Computed values

tetragonal ordered SnS0.5Se0.5 (P4/mmm, #123), uniaxially strained by +1.6% along [100] by SevenNet-0 (machine-learned potential) → minimum optical phonon frequency ω_min at the Γ point (imaginary modes negative) -122.7 cm^-1
monoclinic RbNaH2O2 (Pm, #6), uniaxially strained by -3% along [001] by PBEsol → minimum optical phonon frequency ω_min at the Γ point (imaginary modes negative) -217.7 cm^-1, ⟨ε_∞⟩ 2.361
trigonal Cu2GaAlO4 (P-3m1, #164), +3% (0001) biaxial strain by PBEsol+D3 → minimum optical phonon frequency ω_min at the Γ point (imaginary modes negative) 51.11 cm^-1
cubic AgWO3 (Pm-3m, #221) by SevenNet-l3i5 (machine-learned potential) → minimum optical phonon frequency ω_min at the Γ point (imaginary modes negative) 38.34 cm^-1
orthorhombic W2RuPt (Pmm2, #25) by SevenNet-l3i5 (machine-learned potential) → minimum optical phonon frequency ω_min at the Γ point (imaginary modes negative) 35.12 cm^-1
wurtzite SiC, uniaxially strained by -1.5% along [0001] by PBEsol → minimum optical phonon frequency ω_min at the Γ point (imaginary modes negative) 252.5 cm^-1
Cr2Tl (I4/mmm), +0.5% uniaxial strain along [001] by PBE → minimum optical phonon frequency ω_min at the Γ point (imaginary modes negative) 111.8 cm^-1
tetragonal TiTaW2Mo4 (P4/mmm, #123) by EAM (force field) → minimum optical phonon frequency ω_min at the Γ point (imaginary modes negative) 114.6 cm^-1
trigonal GeSSe (P-3m1, #164) by PBE+D3(BJ) → minimum optical phonon frequency ω_min at the Γ point (imaginary modes negative) 28.98 cm^-1
Ge3Si (C2/m), +1.6% biaxial strain in the (100) plane by PET-OMAD-S (machine-learned potential) → minimum optical phonon frequency ω_min at the Γ point (imaginary modes negative) 83.61 cm^-1
hexagonal SrAuAs (P63/mmc, #194), -1.5% (10-10) biaxial strain by r2SCAN → minimum optical phonon frequency ω_min at the Γ point (imaginary modes negative) 53.33 cm^-1
tetragonal ordered Hf0.25Zr0.75S2 (I-42m, #121) by MACE-MPA-0 (machine-learned potential) → minimum optical phonon frequency ω_min at the Γ point (imaginary modes negative) -54.52 cm^-1
spinel MgRh2O4 by PBE → minimum optical phonon frequency ω_min at the Γ point (imaginary modes negative) 172.3 cm^-1, linear birefringence (e-ray index minus o-ray index) 0.000
tetragonal ScYN2 (P4/mmm, #123) by LDA → minimum optical phonon frequency ω_min at the Γ point (imaginary modes negative) -137.6 cm^-1
orthorhombic CrNbO2S2 (Cmmm, #65) by MACE-MPA-0 (machine-learned potential) → minimum optical phonon frequency ω_min at the Γ point (imaginary modes negative) -101.8 cm^-1
rhombohedral InAlO3 (R-3c, #167) by PBE → minimum optical phonon frequency ω_min at the Γ point (imaginary modes negative) -137.9 cm^-1, ⟨ε_∞⟩ 4.571, mean long-wavelength refractive index 2.138
hexagonal-diamond Ge (P63/mmc, #194), uniaxially strained by -1.5% along [11-20] by PBEsol → minimum optical phonon frequency ω_min at the Γ point (imaginary modes negative) 44.06 cm^-1
tetragonal ordered Sc0.5Ga0.5N (P4/mmm, #123), lattice fixed to that of ScAlN2 by PET-MAD-S 1.6 (machine-learned potential) → minimum optical phonon frequency ω_min at the Γ point (imaginary modes negative) 162.4 cm^-1
orthorhombic TaRuRhCo (Pmmm, #47) by PET-OMat-S (machine-learned potential) → minimum optical phonon frequency ω_min at the Γ point (imaginary modes negative) 128.1 cm^-1
SiGe7 (P-43m), +1.6% biaxial strain in the (111) plane, other dimensions held by LDA → minimum optical phonon frequency ω_min at the Γ point (imaginary modes negative) 80.99 cm^-1
monoclinic Au2AsPO8 (C2, #5) by MACE-MPA-0 (machine-learned potential) (remark: doubtful: it relaxed to a cell whose proportions differ from the given one's by over 8%) → minimum optical phonon frequency ω_min at the Γ point (imaginary modes negative) 85.52 cm^-1
NbSe2, sheet by AM05 → minimum optical phonon frequency ω_min at the Γ point (imaginary modes negative) 125.8 cm^-1
hexagonal WMo2N3 (P-6m2, #187) by MACE-MPA-0 (machine-learned potential) → minimum optical phonon frequency ω_min at the Γ point (imaginary modes negative) 70.54 cm^-1
tetragonal Y2S2Te (I41md, #109) by PBE → minimum optical phonon frequency ω_min at the Γ point (imaginary modes negative) -40.78 cm^-1, ⟨ε_∞⟩ 4.692, mean long-wavelength refractive index 2.166